DFT results

1. K2NiF4-type Sr₂TiO₄: HSE06 lattice constant a 3.884 Å, lattice constant c 12.57 Å, density 5.027 g/cm³, mean distance to the nearest neighbour 2.106 Å, mean distance from Ti to its 6 nearest neighbours 1.953 Å; vs experiment: a = 3.88, c = 12.6 Å (K2NiF4 type, X-ray diffraction), density = 4.7 g/cm³
2. AuCu₅Sn₃Bi₃ [P3m1], neutral Au_Cu (site 1 of 5), 36-atom supercell: r2SCAN mean outward shift of the defect site's first shell of neighbours 0.094 Å, largest shift of a host atom 0.132 Å
3. Cr2MnZnF8 [C2/m]: PBEsol (remark: not the ground state; without LO-TO splitting) highest zone-center phonon 507 cm⁻¹
4. BaBiBO₄ [C2/m], neutral Oᵢ, 42-atom supercell: HSE06 largest shift of a host atom 0.395 Å
5. (001) MnP-type NiGe surface, t_film = 8.6 Å: r2SCAN surface energy 1.57 J/m²
6. Y6NiSn2 [P-62m], Ge substituting for Sn, 1 in 6: PBEsol density of states within about 0.4 eV of the Fermi level 1.268 states/eV per atom
7. Al2SiTe [I-42d], (110) surface, 18.9 Å film: mBEEF ionization energy 5.37 eV
8. (100) Ga₂AlN₂P surface [Imm2], t_film = 8.5 Å: r2SCAN+SOC (remark: doubtful: it includes the strain energy of another functional's geometry) surface energy 1.06 J/m²
9. (100) LaScTiIr₂ surface [I4̄m2], t_film = 4.3 Å: optB86b-vdW work function 3.22 eV
10. (110) ScNi₂Sb surface [Fm3̄m], t_film = 6.5 Å: r2SCAN (remark: doubtful) density of states within about 0.2 eV of the Fermi level 0.658 states/eV per atom
11. Y₂NiSi₂ [C2/m]: rVV10 (remark: doubtful: it includes the strain energy of another functional's geometry) formation energy -0.74 eV per atom
12. Sc₂VIr₅B₂ [P4/mbm], Al_B, substitution level 1/8: PBEsol density of states within about 0.4 eV of the Fermi level 0.538 states/eV per atom, largest spin moment on one atom 0.000 μB